First-principles data

When orthorhombic rubidium sodium rhenium hydride RbNaReH9 (Pnma) is calculated with DFT (r2SCAN), the nearest-neighbour bond length d(Re–H) is 1.66 Å, the nearest-neighbour bond length d(Na–H) is 2.41 Å and the nearest-neighbour bond length d(Rb–H) is 2.87 Å.
When trigonal barium plutonium rhenium nitride Ba3PuRe2N8 (P-3m1) is calculated with DFT (r2SCAN), the nearest-neighbour bond length d(Re–N) is 1.75 Å, the nearest-neighbour bond length d(Pu–N) is 2.30 Å and the nearest-neighbour bond length d(Ba–N) is 2.58 Å.